Computed values

Task: estimate the HSE06@PBE result for sodium carbide (I41/acd, No. 142).
Answer: calculated min. direct gap 4.718 eV

Q: What does PBEsol give for the point defect Sn(Al) (next to 8 Al and 4 Mo) in NbMoAl6 (P4/mmm, No. 123) (1 in 24)?
A: The DOS within ~0.4 eV of E_F is 0.383 states/eV per atom.

Task: estimate the PBE result for TaAsP(100) (C2/m, No. 12) (15.9 Å film).
Answer: vacuum work function 4.73 eV

Task: estimate the HSE06 result for a freestanding sheet of GeSb2S2Te2 (R3m, No. 160) (2 layers) (remark: doubtful).
Answer: vacuum work function 6.67 eV

Q: What does r2SCAN give for a freestanding sheet of HfPtS2Se2 (Pm, No. 6) (2 layers) (remark: doubtful)?
A: The ionization energy is 6.09 eV.

Q: What does PBEsol give for CdZnSeTe(11-20) (R3m, No. 160) (4.3 Å film)?
A: The surface energy is 0.28 J/m^2.

Q: What does PBE give for B2 AlPd(110) (6.5 Å film)?
A: The vacuum work function is 4.70 eV.

Task: estimate the r2SCAN result for ZrCuSiP(100) (P4/nmm, No. 129) (3.6 Å film).
Answer: vacuum work function 4.66 eV

Task: estimate the PBEsol result for the point defect V(Ti)^0 in Hf2TiC3 (P-3m1, No. 164) (24-atom cell).
Answer: DOS within ~0.4 eV of E_F 0.286 states/eV per atom

Task: estimate the r²SCAN+SOC result for S substituting for N (next to 2 Hf and 4 Ti) in Hf3TiC2N2 (P4mm) (1 in 8).
Answer: DOS within ~0.4 eV of E_F 0.204 states/eV per atom

Q: What does PBE give for LaAuAl3(100) (I4mm, No. 107) (8.7 Å film)?
A: The DOS within ~0.2 eV of E_F is 0.650 states/eV per atom.

Q: What does PBE give for the (100) surface of GeSiN2O (P21) (4.8 Å film)?
A: The ionization energy is 6.87 eV.

Q: What does optB86b-vdW give for a freestanding sheet of BiInSe2Te (R3m, No. 160) (2 layers)?
A: The cleavage energy is 0.36 J/m^2.

Q: What does optB88-vdW give for NiSi2 (Fm-3m)?
A: The DOS within ~0.4 eV of E_F is 0.276 states/eV per atom.

Task: estimate the PET-OMAD-S (machine-learned potential) result for SrPd2As2(100) (P4/nmm, No. 129) (6.6 Å film).
Answer: surface energy 0.76 J/m^2

Task: estimate the HSE06@PBE result for GeSi2N4(010) (P21/m, No. 11) (6.0 Å film).
Answer: ionization energy 7.03 eV

Q: What does PET-MAD-S 1.6+D3(BJ) (machine-learned potential) give for TaVMoWO11 (R3m, No. 160)?
A: The average volume per atom is 14.5 Å^3/atom.

Q: What does PBEsol give for the (11-20) surface of NiPt (P-6m2) (8.0 Å film)?
A: The magnetic moment is 0.59 μB per atom.

Q: What does PBE give for Fe6Co4NiPt (C2/m, No. 12)?
A: The magnetic moment is 1.99 μB per atom.

Q: What does PBE give for the point defect V(O)^0 in bismuth oxyselenide (I4/mmm, No. 139) (25-atom cell)?
A: The mean radial shift ⟨Δr⟩ of the defect's first neighbours (negative if inward) is -0.049 angstrom and the maximum host-atom displacement is 0.263 angstrom.

Q: What does HSE03 give for vanadyl arsenate (Pmn21, No. 31)?
A: The calculated largest gap near E_F is 2.860 eV and the calculated energy gap between occupied and unoccupied states is 2.860 eV.

Q: What does LDA give for S substituting for Se (next to 3 Mo) in TaMoSe4 (P-6m2) (1 in 16)?
A: The DOS within ~0.4 eV of E_F is 0.366 states/eV per atom.

Task: estimate the HSE06@PBE result for Ga3Al2P2As3 (Cm, No. 8).
Answer: calculated largest gap near E_F 1.792 eV and calculated energy gap between occupied and unoccupied states 1.792 eV

Task: estimate the BLYP result for the (100) surface of Pt3Au2Cu (C2/m) (17.3 Å film).
Answer: vacuum work function 4.91 eV